Computed values

- CaCu4Al8 (I4/mmm): r²SCAN+rVV10 E_form -0.3 eV per atom
- LaPd₂GaSi (P4/nmm): DFT (r2SCAN) E_form -0.9 eV per atom
- Pb₄Bi₂Se₇ (R3̄m): r²SCAN+rVV10 E_form -0.6 eV per atom
- MnCoSn₄ (I422): DFT (r2SCAN) E_form 0.1 eV per atom
- WB4 (P63/mmc): DFT-PBEsol E_form -0.3 eV per atom
- Mg₆NiO₈ (Fm3̄m): r²SCAN+U E_form -2.6 eV per atom
- Ni2V4O9 (Cc): r²SCAN+rVV10 E_form -2.3 eV per atom
- Tl₂SbSe (P4/mmm): r²SCAN+rVV10 E_form -0.1 eV per atom
- Al₇HfTa₁₆O₄₈ (Fmmm): r²SCANh E_form -3.1 eV per atom
- CsNa₃Li₁₂Si₄O₁₆ (I4/m): DFT (r2SCAN) E_form -2.5 eV per atom
- Ni₂Zn₃Ge (Fd3̄m): r²SCAN+rVV10 E_form -0.2 eV per atom
- Bi2S (P-3m1): r²SCAN+rVV10 E_form -0.2 eV per atom
- Y₂NiIn₂Sn₄ (Cmmm): DFT (r2SCAN) E_form -0.5 eV per atom
- YAu₃ (Pmmn): DFT (r2SCAN) E_form -0.8 eV per atom
- CaZn₁₁ (I4₁/amd): DFT-PBEsol E_form -0.2 eV per atom
- CdInON (Pca2₁): DFT (r2SCAN) E_form -0.6 eV per atom